First-principles data

With hybrid DFT (HSE06), we obtain for SnPo in F4̄3m a DOS within ~0.2 eV of EF of 0.171 states/eV per atom and an average vF of 3.698 10⁵ m/s.
With DFT (r2SCAN), we obtain for TaMo₂CN₂ in Cm a DOS within ~0.2 eV of EF of 0.289 states/eV per atom, an unscreened plasma energy averaged over polarisation directions of 3.870 eV and an orientationally averaged ρλ figure of merit of 15.78 10⁻¹⁶ Ω m².
With mBEEF, we obtain for Ta₂Ti₂GeSi in P4mm a DOS within ~0.2 eV of EF of 0.510 states/eV per atom.
Calculations on ZrTiAg in I4mm (-2% [100] uniaxial strain) with hybrid DFT (HSE06) yield a DOS within ~0.2 eV of EF of 0.383 states/eV per atom, an average vF of 4.974 10⁵ m/s, a strain energy of 2.985 meV atom⁻¹ and a uniaxial stress σ (positive in tension) of -2.583 GPa.
Calculations on Ti₂Ni₃ in C2/m (fixed Ti₂Pt₃ cell) with SOGGA yield a DOS within ~0.2 eV of EF of 1.137 states/eV per atom.
With vdW-DF3-opt2, we obtain for Zn₄RhNi in I4/mmm a DOS within ~0.2 eV of EF of 0.375 states/eV per atom.
With PBEsol+D3, we obtain for LaAl₂Si₂ in P3̄m1 ((0001) biaxial strain, ε∥ = +3%, ε⊥ = 0) a DOS within ~0.2 eV of EF of 0.384 states/eV per atom, a strain energy of 19.30 meV atom⁻¹ and a mean in-plane stress σ∥ (positive = tensile) of 4.620 GPa.
Calculations on Si₃Te₄ in R3̄m with rVV10 (remark: doubtful) yield a DOS within ~0.2 eV of EF of 0.517 states/eV per atom.
Calculations on Hf₃CN₂ in P6̄2m with hybrid DFT (HSE06) yield a DOS within ~0.2 eV of EF of 0.492 states/eV per atom.
Calculations on Ba₂ZnCu in P4/mmm (fixed Ba₂AuCu cell) with hybrid DFT (HSE06) yield a DOS within ~0.2 eV of EF of 0.919 states/eV per atom.
With DFT (r2SCAN), we obtain for Ba₃Sr in Pmm2 a DOS within ~0.2 eV of EF of 1.532 states/eV per atom, an average vF of 1.976 10⁵ m/s, an unscreened plasma energy averaged over polarisation directions of 1.601 eV and an orientationally averaged ρλ figure of merit of 43.97 10⁻¹⁶ Ω m².
Calculations on Li₅Ag in P6̄2m with DFT (r2SCAN) yield a DOS within ~0.2 eV of EF of 0.375 states/eV per atom.